Task: estimate the PBEsol + Boltzmann transport with a constant relaxation time result for Hf2PdSb3 (space group P-4m2) (after r2SCAN structural relaxation) (remark: the same calculation in r2SCAN missed its lab check on Hall coefficients for a constant mean free path; so anisotropic that a polycrystal's value can lie far from the mean).
Answer: weak-field ordinary Hall coefficient at 295 K with the magnetic field along the a axis 5.93 ×10⁻¹⁰ m³/C, 295 K low-field ordinary Hall coefficient (B along c, electrons negative, holes positive) -1.24 ×10⁻¹⁰ m³/C and ordinary Hall coefficient R_0 in the weak-field limit at 295 K, averaged over directions (negative for electron-like carriers) 3.54 ×10⁻¹⁰ m³/C

Q: What does r²SCAN + Boltzmann transport with a constant relaxation time give for CaGa (space group Cmcm) (structure optimized with r2SCAN, axes chosen so that b > c > a) (remark: this method missed its lab check on Hall coefficients for a constant mean free path; the lattice has imaginary phonons at 295 K in one or more functionals; so anisotropic that a polycrystal's value can lie far from the mean)?
A: The weak-field ordinary Hall coefficient at 295 K with the magnetic field along the a axis is 7.61 ×10⁻¹⁰ m³/C, the 295 K ordinary Hall coeff. (low field, B along b, − for electrons, + for holes) is -1.73 ×10⁻¹⁰ m³/C, the 295 K low-field ordinary Hall coefficient (B along c, electrons negative, holes positive) is 0.032 ×10⁻¹⁰ m³/C and the ordinary Hall coefficient R_0 in the weak-field limit at 295 K, averaged over directions (negative for electron-like carriers) is 1.97 ×10⁻¹⁰ m³/C.